First-principles data

ScGe2SbSeS4 (space group Cm, monoclinic) by r2SCAN meta-GGA (remark: doubtful: the cell and its end members may not have kept one structure) -> E_mix (ref. ScGe2SbSe5 and ScGe2SbS5, both Cm) 5.087 meV/atom